DFT results

* tetragonal Pt3NiMn4(112) surface [No. 139]: r2SCAN workfunction 4.40 eV
* orthorhombic RuTaAs(210) surface [No. 62]: r2SCAN workfunction 4.38 eV
* monoclinic Ge(100) surface [No. 4]: r2SCAN workfunction 4.44 eV [measured: Ge (Fd-3m): work function 4.62 eV (photoelectric threshold)]
* tetragonal In2Pd2Co2Zr3Sb(100) surface [No. 119]: r²SCAN+rVV10 workfunction 4.22 eV
* Sc6Ru8Ir8Si7 [Fm-3m], (100) surface: r2SCAN workfunction 4.48 eV
* cubic VCo2Si(110) surface [No. 225]: r2SCAN workfunction 4.65 eV
* orthorhombic IrFe3Ba2As4(010) surface [No. 21]: r2SCAN workfunction 1.37 eV
* monoclinic CoLuC(210) surface [No. 14], ISPIN = 1: PBEsol workfunction 2.68 eV
* rhombohedral AlGaFe3(10-11) surface [No. 166]: r2SCAN workfunction 4.35 eV
* orthorhombic Ni13Ca7(100) surface [No. 63]: r2SCAN workfunction 2.98 eV
* Zr3O [R-3m], (10-10) surface: r2SCAN workfunction 3.98 eV
* MnFe [Pmmn], (021) surface: r2SCAN workfunction 3.80 eV
* Heusler GaFeCo2(210) surface: r2SCAN workfunction 4.28 eV
* cubic Fe3GeH(111) surface [No. 221]: r2SCAN workfunction 4.56 eV
* CoPd5Ge2Si [Amm2], (010) surface: r2SCAN workfunction 4.67 eV
* cubic BeIr2Fe(210) surface [No. 225]: r2SCAN workfunction 4.57 eV